Computed values

[HSE] vanadium diselenide, freestanding sheet: calculated band gap Eg = 1.01 eV
[PET-OMAD-S (machine-learned potential)] tetragonal Mo2WVSi8 [I-4m2]: Voigt–Reuss–Hill shear modulus = 156.3 GPa, Hill-averaged Young's modulus = 371.3 GPa, single-crystal elastic constant C11 = 414.5 GPa, single-crystal elastic constant C12 = 60.30 GPa, single-crystal elastic constant C13 = 94.36 GPa, single-crystal elastic constant C33 = 461.3 GPa